CsGaC2S6 (R-3) was studied in DFT-PBEsol, where its bulk modulus B$_{0}$ equals 26 GPa. Within MACE-MPA-0 (machine-learned potential), Hf4Pt4ZnHg3 (P-1) (remark: doubtful: it relaxed to a cell whose proportions differ from the given one's by over 8%) is found to have a bulk modulus B$_{0}$ of 120 GPa. Within optPBE-vdW, Ba$_{2}$CaZn$_{3}$O$_{3}$S$_{3}$ (R3) is found to have a bulk modulus B$_{0}$ of 59 GPa. Within DFT-PBEsol, Zr$_{2}$ScAl$_{9}$ (P$\bar{3}$m1) is found to have a bulk modulus B$_{0}$ of 103 GPa. Within PET-OMat-S (machine-learned potential), TiSi$_{3}$C$_{4}$ (P$\bar{4}$m2) is found to have a bulk modulus B$_{0}$ of 189 GPa. Ca$_{2}$La$_{4}$In$_{2}$SO (I4/mmm) was studied in MACE-MPA-0 (machine-learned potential), where its bulk modulus B$_{0}$ equals 52 GPa. Within SevenNet-l3i5 (machine-learned potential), Zn5Ag3Al4 (Cm) is found to have a bulk modulus B$_{0}$ of 74 GPa. Mn$_{3}$WB$_{8}$ (Fmmm) was studied in DFT-PBEsol, where its bulk modulus B$_{0}$ equals 283 GPa. Within DFT-r2SCAN, HfAuAl (F-43m) is found to have a bulk modulus B$_{0}$ of 137 GPa. Within PET-OMat-S (machine-learned potential), SrCaO$_{2}$ (I4$_{1}$/amd) is found to have a bulk modulus B$_{0}$ of 93 GPa. Within DFT-PBEsol, Ba$_{3}$Hf$_{2}$ZrO$_{9}$ (P$\bar{3}$m1) is found to have a bulk modulus B$_{0}$ of 167 GPa. BaMgSn2Te4 (P2/m) was studied in DFT-PBEsol, where its bulk modulus B$_{0}$ equals 41 GPa. Within DFT-PBEsol, Cs$_{2}$CdTe$_{2}$ (Ibam) is found to have a bulk modulus B$_{0}$ of 15 GPa. Within DFT-PBEsol, Ti$_{3}$NbN$_{4}$ (Pmm2) is found to have a bulk modulus B$_{0}$ of 285 GPa. Within HSEsol, Mg2AgZn2Hg (C2/m) is found to have a bulk modulus B$_{0}$ of 77 GPa. MnAlIn (Imma) was studied in HSE03 (remark: not the ground state), where its bulk modulus B$_{0}$ equals 50 GPa. Hf$_{3}$InB (Pm$\bar{3}$m) was studied in DFT-PBEsol, where its bulk modulus B$_{0}$ equals 133 GPa. Within DFT-HSE06, Lu3ScZn2In2 (I4mm) is found to have a bulk modulus B$_{0}$ of 68 GPa. Within PET-OMat-S (machine-learned potential), TiMoN$_{2}$ (Pmmn) is found to have a bulk modulus B$_{0}$ of 302 GPa. Within MACE-MPA-0 (machine-learned potential), CaAuZn$_{2}$Ge (I4mm) is found to have a bulk modulus B$_{0}$ of 67 GPa. Within DFT (LDA), Pb$_{2}$SeS (C2/m) is found to have a bulk modulus B$_{0}$ of 62 GPa. Within PET-OMAD-S (machine-learned potential), HfW$_{2}$TiO$_{8}$ (Cmmm) is found to have a bulk modulus B$_{0}$ of 248 GPa. Sc$_{4}$P$_{3}$S (Cmmm) was studied in MACE-MPA-0 (machine-learned potential), where its bulk modulus B$_{0}$ equals 94 GPa. Mg$_{3}$ZnO (Pm$\bar{3}$m) was studied in DFT-PBEsol, where its bulk modulus B$_{0}$ equals 72 GPa.